BiPbAu (space group F-43m, cubic) by MACE-MPA-0 (machine-learned potential) => compression modulus 51 GPa
Pd9Pb2Ge (space group P-3m1) by r²SCAN => near-Fermi-level density of states (DOS, window half-width ≈ 0.4 eV) 0.445 states/eV per atom